CH₃CH₂O on Ir(111) in the presence of preadsorbed acac (3.1 ligands/nm²), 1.61 nm² cell, acac: acetylacetonate | rev-vdW-DF2 (remark: the layer has a lower arrangement that the search missed; the search may have missed a lower arrangement of the layer) | shortest interfacial O–Ir bond, adsorbate O to surface Ir 1.99 Å | longest carbon-hydrogen bond length in the adsorbate 1.12 Å | C–C bond distance in the adsorbate 1.52 Å | C–O bond length in the adsorbate 1.39 Å